DFT results

Q: What does revTPSS give for the neutral V_Zn defect (next to 4 S) in MgS3SeZn3 [R3m] (32-atom supercell)?
A: The computed maximum gap around the Fermi energy is 2.090 eV and the computed energy of the lowest unoccupied state relative to the highest occupied state is 0.000 eV.

Q: What does PBE+D3(BJ) give for a nanosheet of InSb3Te6 [Pm] (1-layer-thick film)?
A: The energy of cleavage is 0.47 J/m2.